Computed values

Within the RPA on formation and cohesion (on r²SCAN's orbitals), CaSc3O5 (Cmcm, no. 63) is found to have a formation energy in the random phase approximation of -3.54 eV per atom and a cohesive energy in the random-phase approximation of 6.39 eV per atom.
Ti6IrCu (Fm-3m, no. 225) (nonmagnetic calculation) was studied in r2SCAN, where its mean atomic volume equals 16 Å³/atom.
Within r2SCAN, CoGaAl (P4mm, no. 99) is found to have a ρ of 6.45 g/cm3, an energy relative to competing phases of 90 meV/atom, a cohesion energy of 3.99 eV per atom and a total DOS at the Fermi energy of 0.23 per eV per atom.
CsVWO6 (Cc) was studied in HSE06, where its E_f equals -2.3 eV per atom.
Mg2MnVO4 (Pmma, no. 51) (element: V) was studied in PBEsol+U+V (U and V by linear response), where its largest magnetic moment on any atom calculated with PBEsol+U+V equals 4.16 Bohr magnetons.
CuMgMnPtSe4 (R3m, no. 160) was studied in r²SCAN+rVV10 (remark: the magnetic order is undecided), where its largest site-resolved magnetic moment equals 4.32 Bohr magnetons, its saturation magnetization equals 0.00 T, its magnitude of the spin polarisation P at the Fermi energy equals 0.00 % and its energy of the lowest non-ferromagnetic order relative to the ferromagnetic state equals -1 meV per magnetic atom.
Within r²SCAN+rVV10, AgIn2SbTe2 (I-4m2, no. 119) is found to have a total magnetic moment per atom of 0.0 μB/atom.
Within r²SCAN+rVV10, LiBi2VO6 (Cc, no. 9) is found to have a ρ of 6.61 g/cm3, an energy relative to competing phases of 35 meV/atom and a cohesion energy of 4.85 eV per atom.